DFT results

With HSE, we obtain for the complex formed by a substitutional fluorine impurity at the oxygen site and a substitutional nitrogen impurity at the oxygen site (FO–NO) in monoclinic hafnium(IV) oxide in P2$_{1}$/c (charge +1, spin 1/2, on the O site with 3 Hf at a mean 2.08 Å and the O site with 3 Hf at a mean 2.08 Å, about C1 symmetry, nucleus: F with 3 Hf at 2.17 to 2.28 Å and 1 O at 2.48 Å, part of the defect, 2.76 Å from the atom with the most spin) (remark: this charge is never the stable one; in a test radical the isotropic part was over 25% off the all-electron value) an isotropic ¹⁹F hyperfine coupling a of 21.5 MHz and an axial ¹⁹F hyperfine coupling b (A∥ = a + 2b) of 12.3 MHz. With r2SCAN on HSE06 geometries, we obtain for the complex formed by a substitutional phosphorus impurity at the silicon site and the fluorine interstitial (P$_{\mathrm{Si}}$–F$_{\mathrm{i}}$) in low quartz (silicon(IV) oxide) (charge +1, spin 1/2, about C1 symmetry, nucleus: F with 1 Si at 1.64 Å, part of the defect, 3.49 Å from the atom with the most spin) (remark: HSE06, which gave the structure, may spread the hole too far; in a test radical the isotropic part was over 25% off the all-electron value) an isotropic ¹⁹F hyperfine coupling a of 3.28 MHz and an axial ¹⁹F hyperfine coupling b (A∥ = a + 2b) of 26.0 MHz. With PBEsol on HSE06 geometries, we obtain for the complex formed by a substitutional germanium impurity at the indium site and the fluorine interstitial (Ge$_{\mathrm{In}}$–F$_{\mathrm{i}}$) in bixbyite diindium trioxide in Ia$\bar{3}$ (charge +1, spin 1/2, on the In site with 6 O at a mean 2.18 Å, about C1 symmetry, nucleus: F with 2 In at 2.10 to 2.14 Å and 1 O at 2.34 Å, part of the defect, 2.34 Å from the atom with the most spin) (remark: a lower, rearranged state exists; in a test radical the isotropic part was over 25% off the all-electron value) an isotropic ¹⁹F hyperfine coupling a of 32.4 MHz and an axial ¹⁹F hyperfine coupling b (A∥ = a + 2b) of 129 MHz.